Calculated properties

formula & system & theory & remark & result \\
\hline
polar dissociation of an isolated SnH3(NH2) molecule to SnH2(NH2)⁺ and H⁻ by electron impact & - & PBE0-D3(BJ)//ωB97X-D3(BJ) & not checked against measurements & E_th (thermochemical, 0 K) 9.31 eV \\
ferroelectric Pca2_1 Hf0.5Zr0.5O2(001) film sandwiched between W(110) electrodes under short-circuit conditions & 8 cation planes thick, ordered alloy, bcc W strained to fit the film, abrupt single-domain model, polarization counted from cubic fluorite, with 1/2 F added for each outermost cation at its top interface, polarized away from the top interface, at the interface that the polarization points away from & r2SCAN+rVV10 & not checked against measurements & interface distance d from the film's terminal cations to the electrode's first atomic layer 3.10 Å; electrode rumpling (first atomic layer) 0.38 Å; Bader charge per unit area of the electrode half nearer the interface 5.12 e/nm²; average Bader charge of the film's outermost F atoms -0.79 e; average Bader charge of the film's outermost O atoms -1.23 e; maximum height of the film's F atoms above its outermost cation plane 1.20 Å \\
reaction Ru(Me-amd)(CO)2* → Ru(Me-amd)(CO)* + CO* on Ru/Si-terminated CsCl-type RuSi(110) & Me-amd: N,N'-dimethylacetamidinate & RPBE//rev-vdW-DF2 & - & E_a from the adsorbed reactant 0.53 eV \\
a-SiO2 with a surface OH coverage of 4.1 per nm² & reaction [CH3O3S]* + Ru(EtCp)2 → EtCp* + [CH3O3S]Ru(EtCp) (Ru(EtCp)2 = bis(ethylcyclopentadienyl)ruthenium) at a full inhibitor layer of methanesulfonic acid (bound by MeSO3H + OH* → CH3SO3* + H2O; 3.4 per nm²), A = 1.45 nm², P = 10 Pa & transition-state theory on optB88-vdW//r2SCAN+rVV10 & not checked against measurements; from a constrained structure, not a true saddle; one patch of a glass that a learned potential made; the constraint may raise the top; the slab has a lower form; with estimated vibrations & base-10 logarithm of the per-site net rate in s⁻¹ at 150 °C, assuming no competing reactions -33.7; base-10 logarithm of the per-site net rate in s⁻¹ at 250 °C, assuming no competing reactions -27.9; base-10 logarithm of the per-site net rate in s⁻¹ at 350 °C, assuming no competing reactions -23.9 \\
Mo((CH3)3CN)(N(CH3)2)2 adsorbed on Si-terminated tetragonal MoSi2(112) & - & optB88-vdW//rev-vdW-DF2 & the same calculation in rev-vdW-DF2 missed its lab check & formation energy taking Mo(s), CH4(g), NH3(g) and H2(g) as the reference states 3.62 eV \\
aqueous HF/acetic acid etch step that breaks the Si-O bond of the SiO2 model cluster Si(OSiH3)2F-OSiH3 & with 3 extra water molecules treated explicitly, 1 mol L⁻¹ preassembled etchant, via an associative pathway & PBE0-D3(BJ)/SMD//B3LYP-D4 & this method missed its lab check; in ωB97M-V/SMD it lies below a neighboring minimum, so is no barrier from that side & relative free energy of the second transition structure (H transfer) at 25 °C, with the sum of the isolated reactants set to zero 40.7 kJ/mol; ΔG‡ for Si-O bond cleavage via TS3 measured from the separated reactants at 25 °C 49.5 kJ/mol \\
the reaction cyclo[CCH(O)CHCHCHCH]* → CHCHCHCHCCHO* on Ir(211) & - & optB88-vdW//rev-vdW-DF2 & not checked against measurements & energy of reaction with all species adsorbed separately -1.05 eV \\
Al on Si's site in a stack of amorphous SiO2 between TaN(001) electrodes with 4.0 more O per nm² & site in the amorphous SiO2 film with 4 O bonds, 9.5 Å from the electrode's outermost plane at interface 1, 8.0×10¹³ cm⁻² & r2SCAN & one site in one model; includes another atom's leaving its site; includes a wider rearrangement of the stack; a lone defect's would differ; not checked against measurements & formation energy at the electrode's Fermi level (against fcc Al and Si) -0.09 eV \\
polar dissociation of an isolated SiCl2(AsH3) molecule to SiCl(AsH3)⁺ and Cl⁻ by electron impact & - & PBE0-D3(BJ)//ωB97X-D3(BJ) & not checked against measurements & E_th (thermochemical, 0 K) 7.29 eV \\
a-Al2O3 with a surface OH coverage of 7.2 per nm² & reaction O-H* + MoO2Cl2 → O-MoO2Cl* + HCl at a full inhibitor layer of hexamethyldisilazane (bound by SiMe3(NHSiMe3) + H* → SiC3H9* + SiC3H11N; 2.7 per nm²), less one molecule per cell,, A = 1.11 nm², P = 10 Pa & transition-state theory on HSE06-D3(BJ)//r2SCAN+rVV10 & not checked against measurements; one patch of a glass that a learned potential made; the slab has a lower form; with estimated vibrations & E_a(from adsorbed state, 400 °C) in the Arrhenius rate law 1.09 eV; base-10 logarithm of the unimolecular rate constant from the adsorbed state in s⁻¹ at 400 °C 5.0; log10(k_rev/s⁻¹) at 400 °C 7.8; k_B T² d ln k_des/dT for the gaseous product at 400 °C 0.39 eV; 400 °C desorption rate constant of the gaseous product, as log10(k/s⁻¹) 12.7; log10 of the reaction probability at 400 °C -3.4 \\
reaction H2O + GeF3(SnH3) → GeF3(OH) + SnH4 in aqueous solution & un-ionized molecules at 1 M in pure water, without explicit solvation & LC-ωPBE-D3(BJ)/SMD//B3LYP-D4 & checked against only a few measurements & Gibbs free energy of reaction at 25 °C 45.9 kJ/mol \\
gas-phase dissociation SnMe2(SiH3)⁺ → SnMe2 + SiH3⁺ & - & ωB97M-V//ωB97X-D3(BJ) & not checked against measurements & 0 K dissociation energy 3.22 eV \\